Within DFT (r2SCAN), ScV4Si3 (Amm2) is found to have a bulk modulus of 134 GPa. Within DFT (r2SCAN), CaMgSn (Pnma) is found to have an interband ε2 (0.5 eV) of 0.75, an interband ε2 (0.75 eV) of 0.82, an interband ε2 (1 eV) of 1.3, an interband ε2 (1.25 eV) of 3.8, an interband ε2 (1.5 eV) of 11 and an interband ε2 (2 eV) of 26. Within r2SCAN+U, NdDyCr₂O₈ (F222) (remark: 4f levels left out) is found to have an energy above hull of 8 meV/atom, a density of 5.43 g/cm³ and a net moment without 4f moments of 2 μB per formula unit. HoCu₄In (F4̄3m) was studied in DFT (r2SCAN), where its formation energy equals -0.33 eV per atom.